{"compound": "Zn6SSe2Te3", "space_group": "Pmm2", "method": "HSE06", "a-axis lattice constant [Å]": 4.165, "lattice parameter b [Å]": 12.50, "lattice parameter c [Å]": 5.858, "ρ [g cm⁻³]": 5.253, "mean nearest-neighbor separation [Å]": 2.497}
{"compound": "In2AlN3", "space_group": "P3m1", "system": "+1.5% uniaxial strain along [0001]", "method": "r2SCAN", "a-axis lattice constant [Å]": 3.376, "lattice parameter c [Å]": 16.95, "ρ [g cm⁻³]": 5.927, "mean nearest-neighbor separation [Å]": 2.023, "shortest N–X distance (X in the first shell) [Å]": 1.872, "longest center-to-vertex distance in the N coordination polyhedron [Å]": 2.207}
{"compound": "CH3F", "space_group": "P21/c", "method": "HSE06+D3", "a-axis lattice constant [Å]": 3.928, "lattice parameter b [Å]": 7.482, "lattice parameter c [Å]": 6.781, "ρ [g cm⁻³]": 1.239, "mean nearest-neighbor separation [Å]": 1.151, "interaxial angle β in the conventional cell [degrees]": 113.7}
{"compound": "Zn2V3MnO8", "space_group": "No. 166", "system": "biaxially strained by +0.75% in the (0001) plane", "method": "PBEsol", "a-axis lattice constant [Å]": 5.866, "lattice parameter c [Å]": 14.78, "ρ [g cm⁻³]": 5.276, "mean nearest-neighbor separation [Å]": 1.976, "shortest V–X distance (X in the first shell) [Å]": 1.999, "longest center-to-vertex distance in the V coordination polyhedron [Å]": 2.018}